DFT results

SrMg2CrN4 [Pmn2_1, orthorhombic] by HISS (remark: doubtful) => electron effective mass 2.09 electron masses
Sc2CuGa3 [P3m1] by DFT (PBEsol) => bulk modulus 96 GPa